Calculated properties

PBE0-D3(BJ)//ωB97X-D3(BJ) gives the gas-phase oxidative addition Mo(EtCp)2 + SiH4 → MoH(EtCp)2(SiH3) (remark: the same calculation in ωB97M-V missed its lab check on activation energies; part of the path wasn't followed, so the barrier may be higher) a transition-state enthalpy at 298 K (relative to the separated reactants, triplet path) of 30.9 kJ/mol.
ωB97M-V//ωB97X-D3(BJ) predicts that the gas-phase ligand exchange Rh(acac)(cod) + Al(CH3)2Cl → Rh(cod)Cl + Al(acac)(CH3)2 (acac: acetylacetonate, cod: 1,5-cyclooctadiene) (remark: not checked against measurements) has a transition-state enthalpy at 298 K (relative to the separated reactants, singlet path, step 1 of 2) of -42.6 kJ/mol.
ωB97M-V//ωB97X-D3(BJ) gives the gas-phase ligand exchange Sc(Me-amd)3 + BH3 → ScH(Me-amd)2 + BH2N(C(CH3)(NCH3))(CH3) (Me-amd: N,N'-dimethylacetamidinate) (remark: not checked against measurements; a lower saddle may exist) a transition-state enthalpy at 298 K (relative to the separated reactants, singlet path, step 1 of 2) of -11.0 kJ/mol.
ωB97M-V//ωB97X-D3(BJ) gives the vapor-phase ligand metathesis of WO(CH₃)₃F with Al(CH₃)₃ giving WO(CH₃)₄ and Al(CH₃)₂F (remark: not checked against measurements; a lower saddle may exist) a transition-state enthalpy at 298 K (relative to the separated reactants, singlet path, step 2 of 2) of -29.5 kJ/mol.
ωB97M-V//ωB97X-D3(BJ) predicts that the gas-phase OA reaction Ir(hfac)(CO) + CH₄ ⟶ IrH(hfac)(CH₃)(CO) (hfac: hexafluoroacetylacetonate) (remark: this method missed its lab check on activation energies) has a transition-state enthalpy at 298 K (relative to the separated reactants, singlet path, step 2 of 2) of -91.8 kJ/mol.
CCSD(T)//ωB97X-D3(BJ) predicts that the vapor-phase conversion of RhCl(CO)₂ into RhH(GeH₃)Cl(CO)₂ via GeH₄ oxidative addition (remark: the same calculation in ωB97M-V missed its lab check on activation energies; its basis overbinds saddles with such heavy atoms, so the barrier is probably too low) has a transition-state enthalpy at 298 K (relative to the separated reactants, singlet path, step 2 of 2) of -78.0 kJ/mol.
ωB97M-V//ωB97X-D3(BJ) gives the gas-phase ligand exchange NiCp(NO) + AlCl3 → NiCl(NO) + AlCpCl2 (remark: not checked against measurements; spin-contaminated; one step's saddle wasn't found in DFT) a transition-state enthalpy at 298 K (relative to the separated reactants, singlet path, step 1 of 2) of -32.1 kJ/mol.
PW6B95-D3(BJ)//ωB97X-D3(BJ) predicts that the gas-phase ligand exchange MoO2Br2 + TiCl4 → MoO2BrCl + TiBrCl3 (remark: not checked against measurements; a lower saddle may exist) has a transition-state enthalpy at 298 K (relative to the separated reactants, singlet path, step 2 of 2) of 17.8 kJ/mol.
ωB97M-V//ωB97X-D3(BJ) predicts that the gas-phase reaction PtF₆ + CH₃OH → Pt(CH₃O)F₅ + HF (remark: this method missed its lab check on activation energies; strong spin-orbit coupling is left out) has a transition-state enthalpy at 298 K (relative to the separated reactants, triplet path, step 1 of 2) of -65.8 kJ/mol.
ωB97M-V//ωB97X-D3(BJ) gives the vapor-phase conversion of RhCl(PF₃) into RhH(SH)Cl(PF₃) via H₂S oxidative addition (remark: this method missed its lab check on activation energies; part of the path wasn't followed, so the barrier may be higher) a transition-state enthalpy at 298 K (relative to the separated reactants, singlet path) of -76.2 kJ/mol.
PW6B95-D3(BJ)//ωB97X-D3(BJ) gives the gas-phase reaction Ru(cyclo[CHCHCHCHN])(EtCp) + Si(NH2)4 → Ru(cyclo[CHCHCHCHN])(NH2) + Si(NH2)3(cyclo[C(CH2CH3)CHCHCHCH]) (second reactant: a molecular model of an amino group; surface modeled: silicon nitride) (remark: not checked against measurements) a transition-state enthalpy at 298 K (relative to the separated reactants, singlet path, step 2 of 2) of 241.1 kJ/mol.
r²SCAN-D4//ωB97X-D3(BJ) gives the gas-phase silylation Rh(EtCp)(cod) + SiH4 → Rh(SiH3)(cod) + EtCpH (EtCpH: 1-ethylcyclopentadiene, cod: 1,5-cyclooctadiene) (remark: not checked against measurements; part of the path wasn't followed, so the barrier may be higher; a lower saddle may exist) a transition-state enthalpy at 298 K (relative to the separated reactants, singlet path, step 1 of 2) of 108.5 kJ/mol.
CCSD(T)//ωB97X-D3(BJ) gives the gas-phase formation of Pt(SiH₃)(CH₃)(CO)₂ and SiH₃CH₃ from Pt(CH₃)₂(CO)₂ and Si₂H₆ by silylation (remark: not checked against measurements; a far lower saddle may exist; its basis overbinds saddles with such heavy atoms, so the barrier is probably too low) a transition-state enthalpy at 298 K (relative to the separated reactants, singlet path, step 2 of 2) of 89.0 kJ/mol.
r²SCAN-D4//ωB97X-D3(BJ) gives the gas-phase protolysis Co(EtCp)2 + HI → Co(EtCp)I + EtCpH (EtCpH: 1-ethylcyclopentadiene) (remark: the same calculation in ωB97M-V missed its lab check on activation energies) a transition-state enthalpy at 298 K (relative to the separated reactants, doublet path, step 1 of 2) of 9.8 kJ/mol.
PW6B95-D3(BJ)//ωB97X-D3(BJ) gives the gas-phase ligand exchange Pt(acac)2 + Al(CH3)2Cl → Pt(acac)Cl + Al(acac)(CH3)2 (acac: acetylacetonate) (remark: not checked against measurements; a run didn't converge) a transition-state enthalpy at 298 K (relative to the separated reactants, singlet path, step 1 of 2) of -13.9 kJ/mol.
ωB97M-V//ωB97X-D3(BJ) gives the gas-phase ligand exchange Rh(acac)(cod) + BCl₃ → Rh(cod)Cl + BCl₂OC(CH₃)(CHC(CH₃)(O)) (acac: acetylacetonate, cod: 1,5-cyclooctadiene) (remark: not checked against measurements) a transition-state enthalpy at 298 K (relative to the separated reactants, singlet path, step 1 of 2) of -15.5 kJ/mol.
r²SCAN-D4//ωB97X-D3(BJ) predicts that the vapor-phase ligand metathesis of SnCl₂ with SiF₄ giving SnClF and SiClF₃ (remark: not checked against measurements) has a transition-state enthalpy at 298 K (relative to the separated reactants, singlet path, step 2 of 2) of 56.4 kJ/mol.